Calculated properties

Rh3Cu6InSn2 (No. 12); vdW-DF-cx (remark: doubtful: it includes the strain energy of another functional's geometry); E_mix (ref. RhCu2In and RhCu2Sn, both P4/mmm): -7.112 meV atom⁻¹